Crystal & System & Method & Remark & Result \\
\hline
clean (100) surface of TiN & bis(cyclopentadienyl)ruthenium adsorbed, cell footprint 1.16 nm² & optB88-vdW//r2SCAN+rVV10 & not checked against measurements & adsorption energy for molecular (undissociated) adsorption, negative if favourable -0.75 eV \\
monoclinic HfO$_{2}$($\bar{1}$11) ALD starting surface with 2.3 terminal hydroxyls and 2.3 bridging hydroxyls (OH) per nm² & reaction O-H* + SiMe3(NMe2) → O-SiMe3* + HNMe2 (first ligand exchange), cell cross-section 1.31 nm² parallel to the surface & RPBE//r2SCAN+rVV10 & r2SCAN+rVV10 missed its lab check on barriers; other bonds change too; the barrier may be largely the molecule's release from another site & E$_{a}$ from the adsorbed state 0.65 eV; ΔE‡ measured from the infinitely separated reactants 1.28 eV; reverse barrier from the adsorbed products 1.16 eV; effective energy barrier including the desorption step (largest climb from any state to any later state) 1.28 eV \\
interstitial fluorine in amorphous indium gallium zinc oxide (In:Ga:Zn = 1:3:2) & charge state -1, F⁻ ion bound to one Zn at 2.03 Å and one Ga at 2.03 Å & DFT-r2SCAN & a learned potential made the glass & ω$_{max}$ of the defect (harmonic, host fixed) 346 1/cm; q$_{Bader}$ of that F -0.81 e \\
gas-phase reaction GaBr3 + HF → GaFBr2 + HBr & - & transition-state theory on CCSD(T)//PBE0-D3(BJ) & not checked against measurements; the saddle lies below the separated products; the barrier from the reactants' complex may be much higher & log10 of the rate per molecule in s⁻¹ at a co-reactant partial pressure of 100 Pa and 200 °C 0.1; log10 of the rate per molecule in s⁻¹ at a co-reactant partial pressure of 100 Pa and 300 °C 0.6; log10 of the rate per molecule in s⁻¹ at a co-reactant partial pressure of 100 Pa and 400 °C 1.0 \\
clean Ru(0001) surface & surface Ru atom (bonded to 9 Ru, and to 2 C and W of the adsorbate; 0.1 Å above the adsorbate-free surface's top heavy atom) beside intact adsorbed W(CO)6, at a coverage of 0.99/nm² & r2SCAN ΔSCF on r2SCAN+rVV10 geometries & its lab check passed, but had no case like this; at best metastable, as a reacted form is lower & Ru 3d5/2 core-level binding energy relative to E$_{F}$ (calibrated against one experimental peak) 279.77 eV; Ru 3d5/2 core-level shift with respect to the substrate line -0.22 eV; Ru 3d5/2 BE shift from the substrate line (initial-state part only) -0.25 eV; Ru 3d5/2 final-state shift vs. the substrate line 0.03 eV \\
ligand-exchange channel of the gas-phase NbBr$_{5}$ + SiH$_{3}$N(CH$_{3}$)$_{2}$ reaction leading to Nb(N(CH$_{3}$)$_{2}$)Br$_{4}$ + SiH$_{3}$Br & - & transition-state theory with Eckart tunneling on PBE0-D3(BJ)//ωB97X-D3(BJ) & not checked against measurements & log10 of the high-pressure-limit rate constant (cm³ molecule⁻¹ s⁻¹) at 100 °C -20.5; log10 of the high-pressure-limit rate constant (cm³ molecule⁻¹ s⁻¹) at 200 °C -19.7; log10 of the high-pressure-limit rate constant (cm³ molecule⁻¹ s⁻¹) at 300 °C -19.1; log10 of the high-pressure-limit rate constant (cm³ molecule⁻¹ s⁻¹) at 400 °C -18.6 \\
amorphous In-Ga oxide (In:Ga = 1:1) & O atom (bonded to 3 Ga; 2.64 Å from the defect) at interstitial H (charge +1; as a hydroxyl; nearest metals Ga at 2.5 Å, Ga at 2.7 Å, In at 2.7 Å, In at 2.7 Å and Ga at 2.8 Å) & DFT-r2SCAN & not checked against measurements; a learned potential made the glass; without the cell's charged background, about 0.2 eV higher per unit of positive charge; with the core hole its sign may differ & O 1s binding energy shift in the initial-state approximation, relative to the O mean in the pristine film 0.47 eV; initial-state O 1s core-level binding energy shift relative to the same atom in the defect-free structure 0.10 eV \\
parallel H-MoTe$_{2}$ homobilayer along the lateral displacement pathway from AbA BcB to AbA CaC & ε$_{xx}$ = ε$_{yy}$ = -2%, atomic planes listed from the bottom, A/B/C for anions and a/b/c for cations & DFT (LDA) & the same calculation in r2SCAN+rVV10 missed its lab check & shear domain wall width (Frenkel-Kontorova model) 3.45 nm \\
a-InGaZnO$_{4}$ & O atom (bonded to 1 Ga and 2 Zn; 3.20 Å from the defect) at an O vacancy (charge 0; the missing O was bonded to 2 Ga and 2 Zn; nearest metals Ga at 1.4 Å, Zn at 1.6 Å, Zn at 2.3 Å, Ga at 2.4 Å and Zn at 3.5 Å) & HSE06 on r2SCAN geometries & such values missed their lab check; a learned potential made the glass & ¹⁷O QCC (C_Q) 5.44 MHz \\
O vacancy plus 2 extra H atoms near the interface between (001)-oriented bixbyite In$_{2}$O$_{3}$ and an amorphous Al$_{2}$O$_{3}$ overlayer & at a depth of 4.7 Å from interface 1 in bixbyite In$_{2}$O$_{3}$ & HISS & one site in one model; the passivant doesn't stay bonded at the defect; not checked against measurements & binding energy (positive if bound) relative to 2 free H atoms (Fermi level at the VBM of bixbyite In2O3) 10.31 eV; binding energy (positive if bound) relative to 2 free H atoms (Fermi level at mid-gap of bixbyite In2O3) 6.76 eV \\
elementary step PH$_{2}$* → PH* + H* on the Ni-terminated (100) surface of δ-Ni$_{2}$Si (axes b < a < c) & - & harmonic transition-state theory on rev-vdW-DF2 & this method missed its lab check on barriers & log10 of the forward rate coefficient in s⁻¹ at 200 °C 9.7; log10 of the forward rate coefficient in s⁻¹ at 300 °C 10.3; log10 of the forward rate coefficient in s⁻¹ at 400 °C 10.7; log₁₀(k_−1/s⁻¹), reverse step, per site with θ = 1 for each reacting adsorbate, T = 300 °C 10.7 \\
clean Mo(110) surface & Mo(CO)6 adsorbed on a full inhibitor layer of butylphosphonic acid (bound by BuPO3H2 → PC4H10O3* + ½ H2; 5.9 per nm²), cell footprint 1.54 nm² & transition-state theory on optB88-vdW//r2SCAN+rVV10 & not checked against measurements; its electronic state is in doubt; with estimated vibrations & common logarithm of k$_{des}$ in s⁻¹ for the molecularly adsorbed species leaving intact at 150 °C 12.2 \\